Crystal & Space group & Case & Functional & Remark & Result \\
\hline
Mn2KNS & I4mm, no. 107 & - & r²SCAN+rVV10 & - & maximum local moment m_max 3.45 μB; magnetization 0.00 T; energy advantage of parallel spin alignment over the best alternative arrangement -570 meV per magnetic atom \\
TaCsS5 & P21, no. 4 & - & r²SCAN+rVV10 & - & computed energy band gap 1.38 eV \\
GaFe2CrGe2 & Cmmm, no. 65 & - & DFT (r2SCAN) & - & ρ 6.91 g/cm^3; decomposition energy ΔEd (compound minus competing phases) 63 meV per atom; cohesive energy of the solid 3.92 eV/atom; density of states at the Fermi level 0.32 per eV per atom \\
ZnZr & R-3m, no. 166 & - & DFT (r2SCAN) & - & ΔHf -0.30 eV/atom \\
LiTlGe2O6 & P-31c & - & DFT (r2SCAN) & - & magnetic moment 0.00 μB/atom \\
calcium cyanamide & Pnnm, no. 58 & - & DFT (r2SCAN) & - & computed energy band gap 4.65 eV \\
NiS3 & P1, no. 1 & - & DFT (PBE) & - & ρ 2.63 g/cm^3; decomposition energy ΔEd (compound minus competing phases) 31 meV per atom; cohesive energy of the solid 3.68 eV/atom \\
Mn2LaGe2 & I4/mmm, no. 139 & - & PBEsol+DMFT at 600 K with a fixed double counting & - & relative DMFT spectral weight of the magnetic ions at the poorer gap edge (taken as 0 for no gap or a gap set by a wide band) 0.0 %; average long-lived magnetic moment of the Mn atoms from DMFT 3.3 μB \\
Fe3Mn3GeP2 & P-6, no. 174 & - & DFT (r2SCAN) & - & maximum local moment m_max 3.16 μB; magnetization 1.48 T; absolute spin polarisation at the Fermi level 43 %; energy advantage of parallel spin alignment over the best alternative arrangement 63 meV per magnetic atom \\
TaTlS3 & Pna21, no. 33 & - & DFT (r2SCAN) & - & magnetic moment 0.00 μB/atom \\
MgRh3H & Pm-3m & - & DFT (r2SCAN) & - & average volume per atom 11.9 Å3/atom \\
MnDyC2 & Amm2, no. 38 & - & DFT (r2SCAN) & 4f moments left out & maximum local moment m_max 2.50 μB; magnetization 0.57 T; absolute spin polarisation at the Fermi level 23 %; energy advantage of parallel spin alignment over the best alternative arrangement 22 meV per magnetic atom \\
ScCuZnP2 & P3m1 & - & DFT (r2SCAN) & - & incompressibility 106 GPa \\
V2Ni3S6 & P-31m, no. 162 & double counting: fixed, kelvin: 600 & PBEsol+DMFT at 600 K with a fixed double counting, paramagnetic & - & PM-state E_gap (DMFT) 0.0 eV; DFT+DMFT mass enhancement factor 1.7; γ_DMFT per f.u. 36.8 mJ/(mol K²); maximum persistent local moment μ_loc (one Cartesian component, paramagnetic DMFT) 0.7 μB; largest equal-time local moment ⟨m_z²⟩^(1/2) from dynamical mean-field theory (DMFT) 2.02 μB \\
Pt2Ir2B & P3m1, no. 156 & - & the learned potential PET-MAD, at its own relaxed structure and not DFT's & - & MLIP-relaxed volume 13.27 Å3/atom; formation energy after relaxation with a machine-learned potential only -0.109 eV/atom; distance to the convex hull for the structure optimised solely with a machine-learnt potential 56 meV per atom \\
Ni2PO4F & I41/amd, no. 141 & - & r²SCAN+U & - & ρ 4.36 g/cm^3; decomposition energy ΔEd (compound minus competing phases) -33 meV per atom \\
BaGe2S5 & Fd-3m, no. 227 & - & DFT (r2SCAN) & - & decomposition energy ΔEd (compound minus competing phases) -10 meV per atom \\
CsCdBr3 & Imma & - & DFT (r2SCAN) & - & high-frequency dielectric constant ε∞ (r2SCAN) 3.76 \\
LuLi3F6 & P-31c, no. 163 & - & DFT (r2SCAN) & - & average volume per atom 10.6 Å3/atom \\
lithium metaplumbate & C2/c, no. 15 & - & hybrid DFT (HSE06) & - & computed energy band gap 2.29 eV \\
NaBC & R3m, no. 160 & - & r²SCAN+rVV10 & - & computed energy band gap 0.40 eV \\
MoRbBr4 & P4/mmm, no. 123 & - & r²SCAN+U+rVV10 & - & ρ 3.66 g/cm^3; decomposition energy ΔEd (compound minus competing phases) 229 meV per atom \\
HfHgN2 & R-3m, no. 166 & - & r²SCAN+D4 & - & average volume per atom 14.9 Å3/atom \\
GaB2AsO6 & C2, no. 5 & - & DFT (r2SCAN) & - & average volume per atom 12.9 Å3/atom \\